Calculated properties

PET-OMat-S (machine-learned potential) gives CsK2Co3Se6 (C2/m) a G_VRH of 25.93 GPa, an isotropic Young's modulus in the Voigt–Reuss–Hill (VRH) scheme of 66.12 GPa, a max. Γ phonon freq. (computed cell) of 255.1 cm⁻¹, an excess enthalpy over a mechanical mixture of R3̄m KCoSe₂ and R3̄m CsCoSe₂ of 9.018 meV per atom, an isotropic Poisson ratio (VRH) of 0.275 and a longitudinal wave speed cL in a polycrystal of 3.987 km/s.
SevenNet-l3i5 (machine-learned potential) predicts that La₂Ni₂GeAs (P6̄m2) has a lowest optical-branch frequency at the BZ center (negative for an imaginary mode) of 63.50 cm⁻¹.
DFT (PBEsol) gives Ca₂PCl (R3̄m) a Debye temperature (elastic) of 350.9 K.
DFT (PBEsol) predicts that BaZrAs₂O₈ (P3̄) has a mean atomic volume of 15.7 Å3/atom.